Computed values

Fe4Rh4Ni5 (space group P-1), neutral Ni vacancy (next to 5 Fe, 4 Ni and 3 Rh), 26-atom cell by r²SCAN → electronic density of states near the Fermi level (within about 0.4 eV) 0.722 states/eV per atom, degree of spin polarisation around E_F -35.47 %, net magnetic moment of the simulation cell (spin only) 38.25 μB, highest spin moment of any atom 3.286 μB
MnFeGe (space group Pnma, orthorhombic), Si-on-Ge substitution (Si_Ge), 25% Si doping by mBEEF → electronic density of states near the Fermi level (within about 0.4 eV) 0.365 states/eV per atom, degree of spin polarisation around E_F -29.46 %, net magnetic moment of the simulation cell (spin only) 20.46 μB, highest spin moment of any atom 3.305 μB
Pd₃AuZn₄ (space group P4/mmm, tetragonal) by r²SCAN → electronic density of states near the Fermi level (within about 0.4 eV) 0.278 states/eV per atom
ZrSn₃S₆Te₂ (space group Cm, monoclinic), P-on-S substitution (P_S) (site 2 of 4), 1 out of 12 by PBEsol → electronic density of states near the Fermi level (within about 0.4 eV) 0.252 states/eV per atom
GaB₂ (space group P6/mmm, hexagonal) by r²SCAN → electronic density of states near the Fermi level (within about 0.4 eV) 0.156 states/eV per atom
Hf3Zr3FeBi2 (space group P-62m) by LDA → electronic density of states near the Fermi level (within about 0.4 eV) 0.949 states/eV per atom
BaCaMg (space group I4mm, tetragonal), Cu-on-Mg substitution (Cu_Mg), 1 out of 9 by HSE06 → electronic density of states near the Fermi level (within about 0.4 eV) 0.901 states/eV per atom
Sr₂Pt₃InGe₄ (space group P4̄m2, tetragonal), neutral Pt-on-Ge antisite (Pt_Ge) (site 2 of 3), 30-site supercell by AM05 → electronic density of states near the Fermi level (within about 0.4 eV) 0.424 states/eV per atom
hcp Cd (space group P63/mmc), neutral C interstitial, 36-atom cell by r²SCAN → electronic density of states near the Fermi level (within about 0.4 eV) 0.301 states/eV per atom
Ti4CuAl3 (space group P4/mmm), Ge substituting for Al (site 2 of 2), 1 in 12 by r²SCAN → electronic density of states near the Fermi level (within about 0.4 eV) 0.809 states/eV per atom
ordered Mg₀.₇₅Zn₀.₂₅Pt (space group C2/m, monoclinic) by PBEsol → electronic density of states near the Fermi level (within about 0.4 eV) 0.251 states/eV per atom
In₇As₂Sb₅ (space group C2/m, monoclinic) by optPBE-vdW → electronic density of states near the Fermi level (within about 0.4 eV) 0.568 states/eV per atom